r2SCAN meta-GGA predicts that ZrInSe (P4/nmm) has a resistivity times mean free path, ρλ (along c) of 106.0 10⁻¹⁶ Ω m².

r2SCAN meta-GGA gives rock-salt CsF (Fm$\bar{3}$m) (+1.5% (001) biaxial strain) a mean electron effective mass of 0.42 electron masses.

HISS predicts that Ag2InAuSn2 (P-4m2) (remark: without LO-TO splitting) has a highest zone-center phonon frequency of 157 cm⁻¹.

HSE12s gives NdHI$_2$ (P6$_3$/mmc) a net magnetic moment of 0.75 μB per atom.

r2SCAN meta-GGA gives Ca4P2ClI (R-3m) (remark: without LO-TO splitting) a highest zone-center phonon frequency of 318 cm⁻¹.

SCAN+rVV10 gives Mg$_2$ScAu (P4mm) (remark: doubtful) a mean Fermi velocity of 5.971 10⁵ m/s.

r2SCAN meta-GGA predicts that RbNaMg2As2 (P4mm) (on the lattice of KNaMg2As2) has a static dielectric constant of 13.3.

HSEsol+SOC predicts that Mg4CuAg2 (R-3m) has a density of states within about 0.2 eV of the Fermi level of 0.282 states/eV per atom.